Computed values

compound & case & method & remark & reverse activation barrier from the adsorbed product [eV] \\
\hline
reaction cyclo[CCCHCHCH]* → CCHCHCHC* on Mo(110) precovered with 10.7 O per nm² & lateral cell area: 1.12 nm² & RPBE//rev-vdW-DF2 & the layer rearranges into a higher form than its reference, and a lower one may exist; the layer has a lower arrangement that the search missed; the barrier may be far too high, as the path may not begin at the reactant's lowest pose & 1.06 \\
reaction cyclo[CCCHCHCH]* → CHCHCCCH* on Co/Si-terminated CoSi(100) precovered with 16.2 Si per nm² & lateral cell area: 1.17 nm² & rev-vdW-DF2 & this method missed its lab check on clean surfaces' barriers; the surface itself rearranges; the layer rearranges into a lower form than its reference; an adsorbed state may be short-lived; the barrier may be far too high, as the path may not begin at the reactant's lowest pose; the layer is metastable & 1.54 \\